- ordered Sn₀.₂₅Si₀.₇₅ [#122]: GGA-PBE DOS within ~0.4 eV of E_F 0.385 states/eV per atom
- WFeCo2Sb2 [Pmma]: GGA-PBEsol DOS within ~0.4 eV of E_F 1.074 states/eV per atom, spin polarization ratio near the Fermi energy -32.37 %, largest local spin magnetic moment μ_spin 2.362 μB
- PdTi₂Zn [#123], neutral antisite palladium on the zinc sublattice (Pd_Zn), biaxially strained by +2% in the (001) plane, cell of 32 atoms: GGA-PBEsol DOS within ~0.4 eV of E_F 1.185 states/eV per atom
- B2 HgLa, neutral lanthanum monovacancy (V_La), 32-atom supercell: GGA-PBE (remark: doubtful) DOS within ~0.4 eV of E_F 1.125 states/eV per atom
- MoNbSi₆W [#42]: r²SCAN DOS within ~0.4 eV of E_F 0.247 states/eV per atom
- CoH₆Sr₂ [#225]: GGA-PBE DOS within ~0.4 eV of E_F 0.195 states/eV per atom
- Al₈CuMo₂Ni [#123]: LDA DOS within ~0.4 eV of E_F 0.185 states/eV per atom
- NbW2SnS8 [P-6m2], Te substituting for S (site 2 of 4), 1 in 24: GFN1-xTB (tight binding) (remark: doubtful: it relaxed to a cell whose proportions differ from the given one's by over 8%) DOS within ~0.4 eV of E_F 0.328 states/eV per atom
- Hf5TiN6 [P-3m1], Zr substituting for Hf (site 2 of 3), 1 in 20: r²SCAN DOS within ~0.4 eV of E_F 0.311 states/eV per atom
- Hf₅Si₃ [#193]: r²SCAN DOS within ~0.4 eV of E_F 0.454 states/eV per atom
- B₂InV₂ [#65]: revTPSS DOS within ~0.4 eV of E_F 0.788 states/eV per atom
- HfN₆Ti₄Zr [#5]: GGA-PBEsol DOS within ~0.4 eV of E_F 0.407 states/eV per atom, mixing enthalpy with respect to C2/c HfTi₂N₃ and C2/c ZrTi₂N₃ -0.087 meV/atom